Simulation summary

vacant O site with NH introduced, near the interface of amorphous Al2O3 on amorphous SiO2, 0.6 Å into the amorphous Al2O3 from interface 1 by HISS (remark: one site in one model; the same calculation in HSE06 missed its lab check) -> transition level above valence band of amorphous Al2O3 (+1/0) 1.84 eV
interstitial H near the interface of orthorhombic Hf0.5Zr0.5O2(100) on amorphous Al2O3, 6.4 Å into the orthorhombic Hf0.5Zr0.5O2 from interface 1, bonded to 1 O at charge +1, bonded to 1 Hf + 2 Zr at charge -1 by HSE (remark: one site in one model; a metastable level; the H stays a proton, with its electrons on the stack's own atoms; this method missed its lab check) -> transition level above valence band of amorphous Al2O3 (0/-1) 2.42 eV, transition level below conduction band of amorphous Al2O3 (0/-1) 3.02 eV
interstitial O near the interface of amorphous Al2O3 on β-Ga2O3(-201), 0.7 Å into the β-Ga2O3 from interface 1, bonded to 1 Al + 1 Ga + 1 O at charge +1, bonded to 3 Al at charge -2 by HSE (remark: one site in one model; a metastable level; the defect moves or rebonds away from this site; its depth differs with its charge; this method missed its lab check) -> transition level above valence band of amorphous Al2O3 (-1/-2) 2.17 eV, transition level below conduction band of amorphous Al2O3 (-1/-2) 3.27 eV